First-principles data

rev-vdW-DF2 predicts that the RuF5 + H → RuF4 + HF reaction with all species adsorbed on Ru(0001) (remark: this method missed its lab check; probably too high; only an estimate, as no saddle converged) has an activation energy E_a (reference: reactants adsorbed separately) of 1.47 eV. rev-vdW-DF2 predicts that the reaction of adsorbed cyclo[CCHCHCHCHCH] with adsorbed O to adsorbed cyclo[CCCHCHCHCH] and OH on Mo(110) (remark: this method missed its lab check) has an activation energy E_a (reference: reactants adsorbed separately) of 1.62 eV.